At the HISS level, the (010) surface of V5Cu (Cmmm) (18.0 Å film) (remark: doubtful: it includes the strain energy of another functional's geometry) shows an E_surf of 3.29 J/m².

According to HSE06 hybrid DFT, Bi on the Sb site (BiSb) in orthorhombic YbCuSb (Cmc21, orthorhombic) (substituted fraction x = 1/8) has a DOS within ~0.4 eV of E_F of 0.061 states/eV per atom.